First-principles data

r²SCAN run on CaZr2N3 (calcium zirconium nitride) (space group P-3m1) finished: ΔE_f = -1.83 eV atom⁻¹
LDA run on intermetallic LiCa (space group Pm-3m) finished: ΔE_f = 0.02 eV atom⁻¹
r²SCAN run on Na3Ti2Si2O12P (space group Cc) finished: ΔE_f = -2.85 eV atom⁻¹
r2SCAN+rVV10 run on NH4In2I3 (space group Cmm2) finished: ΔE_f = -0.48 eV atom⁻¹
r²SCAN run on Zn(OH)F (space group Pnma) finished: ΔE_f = -1.79 eV atom⁻¹
r²SCAN run on Al2Cu2Si3P7 (space group Imm2) finished: ΔE_f = -0.36 eV atom⁻¹
r2SCAN+D4 run on Li2(NH3)CN2 (space group P1) finished: ΔE_f = -0.55 eV atom⁻¹
r²SCAN run on Sc3CoAl3Ge2 (space group P-62m) finished: ΔE_f = -0.77 eV atom⁻¹
HSE run on RbCa2Sb3O10 (space group P4/mmm) finished: ΔE_f = -1.82 eV atom⁻¹
r²SCAN run on CsBiSbF7 (space group P1) finished: ΔE_f = -2.66 eV atom⁻¹
vdW-DF3-opt2 run on LiHCO2·H2O (space group Amm2) finished: ΔE_f = -1.27 eV atom⁻¹
r²SCAN run on Hf2SnP (hafnium tin phosphide) (space group P6_3/mmc) finished: ΔE_f = -0.89 eV atom⁻¹
r2SCAN+rVV10 run on intermetallic Na2Bi5 (space group P4/mbm) finished: ΔE_f = -0.19 eV atom⁻¹
r²SCAN run on Nb4K5SbO15 (space group Cm) finished: ΔE_f = -2.57 eV atom⁻¹
r2SCAN+rVV10 run on InTeBr (space group P21/c) finished: ΔE_f = -0.69 eV atom⁻¹
r²SCAN run on NiS2 (space group P-3m1) finished: ΔE_f = -0.32 eV atom⁻¹ [experiment: NiS2 (cubic, Pa-3): formation enthalpy -131.38 kJ/mol (298.15 K)]
r2SCAN+rVV10 run on Tl3MoO4(HTeO3)·2H2O (space group P-1) finished: ΔE_f = -1.24 eV atom⁻¹
r²SCAN run on Li3BrCl2 (space group P-3m1) finished: ΔE_f = -1.95 eV atom⁻¹
r2SCAN+rVV10 run on LiLuI3 (lithium lutetium iodide) (space group P6_322) finished: ΔE_f = -1.25 eV atom⁻¹
r²SCAN run on LiScS2 (lithium scandium sulfide) (space group Cmmm) finished: ΔE_f = -1.97 eV atom⁻¹
r2SCAN+rVV10 run on CsBi5Te8 (cesium bismuth telluride) (space group C2/m) finished: ΔE_f = -0.39 eV atom⁻¹
r²SCAN run on Li2AlB4 (lithium aluminum boride) (space group R-3m) finished: ΔE_f = -0.19 eV atom⁻¹
r2SCAN+rVV10 run on KCu2S2 (potassium copper sulfide) (space group P4_2/m) finished: ΔE_f = -0.61 eV atom⁻¹
r2SCAN+rVV10 run on Na3GeS3 (space group R-3) finished: ΔE_f = -1.09 eV atom⁻¹